First-principles data

## V4AuCuC2 (P-6m2, No. 187)
DFT-PBEsol results
elastic constant C33: 309.8 GPa
elastic constant C44: 69.10 GPa
Poisson's ratio (Hill average): 0.310
longitudinal speed of sound in a polycrystal: 6.053 km/s
transverse speed of sound in a polycrystal: 3.174 km/s
elastic Debye temperature: 466.5 K

## CaPtAuAl2 (P4/nmm, No. 129)
DFT-PBEsol results
elastic constant C33: 136.1 GPa
elastic constant C44: 33.25 GPa
Poisson's ratio (Hill average): 0.395
longitudinal speed of sound in a polycrystal: 3.951 km/s
transverse speed of sound in a polycrystal: 1.646 km/s
elastic Debye temperature: 207.2 K

## LaCuAlSi2 (I-4m2, No. 119)
DFT-PBEsol results
elastic constant C33: 144.1 GPa
elastic constant C44: 40.63 GPa
Poisson's ratio (Hill average): 0.299
longitudinal speed of sound in a polycrystal: 5.536 km/s
transverse speed of sound in a polycrystal: 2.967 km/s
elastic Debye temperature: 378.7 K

## Cs3Rb2AuSb2 (R-3m, No. 166)
DFT-r2SCAN results
elastic constant C33: 38.79 GPa
elastic constant C44: 4.08 GPa
Poisson's ratio (Hill average): 0.303
longitudinal speed of sound in a polycrystal: 2.280 km/s
transverse speed of sound in a polycrystal: 1.212 km/s
elastic Debye temperature: 114.7 K

## Sr4Au2N (I4/mmm, No. 139)
DFT-PBEsol results
elastic constant C33: 69.60 GPa
elastic constant C44: 12.81 GPa
Poisson's ratio (Hill average): 0.307
longitudinal speed of sound in a polycrystal: 3.186 km/s
transverse speed of sound in a polycrystal: 1.682 km/s
elastic Debye temperature: 183.2 K

## Y2Sb (I4/mmm, No. 139)
DFT-PBEsol results
elastic constant C33: 146.1 GPa
elastic constant C44: 37.67 GPa
Poisson's ratio (Hill average): 0.253
longitudinal speed of sound in a polycrystal: 4.439 km/s
transverse speed of sound in a polycrystal: 2.553 km/s
elastic Debye temperature: 281.9 K

## Sc4TiN4 (I4/m, No. 87)
DFT-PBEsol results
elastic constant C33: 360.2 GPa
elastic constant C44: 119.4 GPa
Poisson's ratio (Hill average): 0.210
longitudinal speed of sound in a polycrystal: 8.977 km/s
transverse speed of sound in a polycrystal: 5.436 km/s
elastic Debye temperature: 780.7 K

## SrTaNiAs2 (F222, No. 22)
DFT-HSE06 results
elastic constant C33: 102.1 GPa
elastic constant C44: 19.01 GPa
Poisson's ratio (Hill average): 0.340
longitudinal speed of sound in a polycrystal: 3.862 km/s
transverse speed of sound in a polycrystal: 1.902 km/s
elastic Debye temperature: 231.6 K

## GaAl2N2P (P3m1, No. 156)
DFT-HSE06 results
elastic constant C33: 296.8 GPa
elastic constant C44: 63.14 GPa
Poisson's ratio (Hill average): 0.270
Vickers hardness (empirical estimate): 11.90 GPa

## La2CuZn4Al3 (P-4m2)
HISS results
elastic constant C33: 113.2 GPa
elastic constant C44: 54.13 GPa
Poisson's ratio (Hill average): 0.248

## ScZn2Ga (P4/mmm)
DFT-HSE06 results
elastic constant C33: 125.2 GPa
elastic constant C44: 63.98 GPa
Poisson's ratio (Hill average): 0.255

## LaAuZn2In (I-4m2, No. 119)
DFT-PBEsol results
elastic constant C33: 117.7 GPa
elastic constant C44: 44.48 GPa
Poisson's ratio (Hill average): 0.356
longitudinal speed of sound in a polycrystal: 3.621 km/s
transverse speed of sound in a polycrystal: 1.713 km/s
elastic Debye temperature: 208.7 K

## La12PdAuIn4 (P-62m, No. 189)
DFT-HSE06 results
elastic constant C33: 46.72 GPa
elastic constant C44: 21.90 GPa
highest zone-centre vibration of the computed cell: 126.2 cm⁻¹
Poisson's ratio (Hill average): 0.315
longitudinal speed of sound in a polycrystal: 2.942 km/s
transverse speed of sound in a polycrystal: 1.528 km/s

## Sc9ZrIn2 (P4/mmm, No. 123)
DFT-PBEsol results
elastic constant C33: 97.35 GPa
elastic constant C44: 48.06 GPa
Poisson's ratio (Hill average): 0.264

## Mg3LaAl8 (P3m1, No. 156)
DFT-PBEsol results
elastic constant C33: 123.7 GPa
elastic constant C44: 33.54 GPa
Poisson's ratio (Hill average): 0.279

## CaScCu2Ga2 (P-3m1, No. 164)
DFT-PBEsol results
elastic constant C33: 105.1 GPa
elastic constant C44: 32.74 GPa
Poisson's ratio (Hill average): 0.231
longitudinal speed of sound in a polycrystal: 5.003 km/s
transverse speed of sound in a polycrystal: 2.958 km/s
elastic Debye temperature: 372.3 K

## Cd3InGaO6 (R3m, No. 160)
DFT-PBEsol results
elastic constant C33: 222.1 GPa
elastic constant C44: 19.18 GPa
Poisson's ratio (Hill average): 0.408

## Zr3RhGa5 (P-62m)
DFT-PBEsol results
elastic constant C33: 218.2 GPa
elastic constant C44: 109.5 GPa
Poisson's ratio (Hill average): 0.271
longitudinal speed of sound in a polycrystal: 5.488 km/s
transverse speed of sound in a polycrystal: 3.077 km/s
elastic Debye temperature: 397.7 K

## Ti6C2N (P4_2/mnm, No. 136)
DFT-r2SCAN results
elastic constant C33: 416.9 GPa
elastic constant C44: 121.0 GPa
Poisson's ratio (Hill average): 0.243
longitudinal speed of sound in a polycrystal: 8.870 km/s
transverse speed of sound in a polycrystal: 5.165 km/s
elastic Debye temperature: 728.7 K

## Sc3FeGa3Sn2 (P-62m, No. 189)
DFT-PBEsol results
elastic constant C33: 156.3 GPa
elastic constant C44: 68.24 GPa
Poisson's ratio (Hill average): 0.266
longitudinal speed of sound in a polycrystal: 4.853 km/s
transverse speed of sound in a polycrystal: 2.739 km/s
elastic Debye temperature: 342.1 K

## RhCo4Al5 (P4/mmm, No. 123)
DFT-PBEsol results
elastic constant C33: 326.4 GPa
elastic constant C44: 143.5 GPa
Poisson's ratio (Hill average): 0.254
longitudinal speed of sound in a polycrystal: 7.227 km/s
transverse speed of sound in a polycrystal: 4.153 km/s
elastic Debye temperature: 605.8 K

## Hf6AlN (R-3, No. 148)
DFT-PBEsol results
elastic constant C33: 250.7 GPa
elastic constant C44: 49.88 GPa
Poisson's ratio (Hill average): 0.321
longitudinal speed of sound in a polycrystal: 4.051 km/s
transverse speed of sound in a polycrystal: 2.079 km/s
elastic Debye temperature: 261.8 K

## TiRh5Zn2 (I4/mmm, No. 139)
DFT-PBEsol results
elastic constant C33: 281.2 GPa
elastic constant C44: 145.9 GPa
Poisson's ratio (Hill average): 0.295
longitudinal speed of sound in a polycrystal: 5.873 km/s
transverse speed of sound in a polycrystal: 3.168 km/s
elastic Debye temperature: 442.5 K

## Zr4CoPd (P4/mcc, No. 124)
DFT-PBEsol results
elastic constant C33: 187.6 GPa
elastic constant C44: 23.93 GPa
Poisson's ratio (Hill average): 0.413
longitudinal speed of sound in a polycrystal: 4.563 km/s
transverse speed of sound in a polycrystal: 1.756 km/s
elastic Debye temperature: 223.9 K

## Sr2Cu (I4/mcm, No. 140)
DFT-PBEsol results
elastic constant C33: 38.03 GPa
elastic constant C44: 7.33 GPa
Poisson's ratio (Hill average): 0.292
longitudinal speed of sound in a polycrystal: 3.082 km/s
transverse speed of sound in a polycrystal: 1.672 km/s
elastic Debye temperature: 172.2 K

## Mo4Rh5Zn (P4/mmm, No. 123)
DFT-PBEsol results
elastic constant C33: 405.8 GPa
elastic constant C44: 173.9 GPa
Poisson's ratio (Hill average): 0.273
longitudinal speed of sound in a polycrystal: 6.377 km/s
transverse speed of sound in a polycrystal: 3.563 km/s
elastic Debye temperature: 489.3 K

## CaZrNbVO8 (I-4m2)
DFT-r2SCAN results
elastic constant C33: 299.4 GPa
elastic constant C44: 36.48 GPa
energy of mixing from CaZrV2O8 and CaZrNb2O8 in the I-4m2 structure: -14.06 meV/atom
Poisson's ratio (Hill average): 0.350
longitudinal speed of sound in a polycrystal: 7.132 km/s
transverse speed of sound in a polycrystal: 3.425 km/s

## WSi4C5 (R3m, No. 160)
GFN1-xTB (tight binding) results
elastic constant C33: 411.9 GPa
elastic constant C44: 90.37 GPa
Poisson's ratio (Hill average): 0.267

## MgAgCl3 (P-31m)
DFT-PBEsol results
elastic constant C33: 27.74 GPa
elastic constant C44: 1.31 GPa
Poisson's ratio (Hill average): 0.387

## CaIr4Zn8 (I4/mmm)
DFT-PBEsol results
elastic constant C33: 286.1 GPa
elastic constant C44: 70.64 GPa
Poisson's ratio (Hill average): 0.300

## Ba5Ca (P-62m, No. 189)
HISS results
elastic constant C33: 23.95 GPa
elastic constant C44: 4.38 GPa
Poisson's ratio (Hill average): 0.268
longitudinal speed of sound in a polycrystal: 2.167 km/s
transverse speed of sound in a polycrystal: 1.220 km/s
elastic Debye temperature: 100.8 K

## NbWO4 (I4_1md, No. 109)
DFT-PBEsol results
elastic constant C33: 411.8 GPa
elastic constant C44: 113.9 GPa
Poisson's ratio (Hill average): 0.329
longitudinal speed of sound in a polycrystal: 7.140 km/s
transverse speed of sound in a polycrystal: 3.604 km/s
elastic Debye temperature: 535.6 K